Computed values

1. a-InGaZnO4, O atom (bonded to 1 In and 2 Ga; 3.58 Å from the defect) at an O vacancy (charge +2; the missing O was bonded to 1 In, 1 Ga and 2 Zn; nearest metals Ga at 2.0 Å, Zn at 2.1 Å, Zn at 2.2 Å, In at 2.4 Å and Ga at 3.5 Å): HSE06 on r2SCAN geometries (remark: such values missed their lab check; a learned potential made the glass) ¹⁷O quadrupolar coupling constant C_Q 5.35 MHz